At the PBE+D3(BJ) level, a freestanding sheet of MoSSe [Cm] (1L nanosheet) shows a calculated smallest direct gap of 1.655 eV.
According to PBE0@PBE, the (112̄0) surface of ZnSiN₂ (zinc silicon nitride) [P3m1] (t_film = 9.2 Å) has a calculated smallest direct gap of 3.180 eV.
At the HSE level, GeO₄Ti [Cmmm] shows a calculated smallest direct gap of 2.822 eV.
At the GGA-PBE level, the (100) surface of N₅Sc₃Y₂ [C2/m] (t_film = 14.3 Å) (remark: doubtful: the gap is so narrow that the bands may be crossed or inverted) shows a calculated smallest direct gap of 0.088 eV.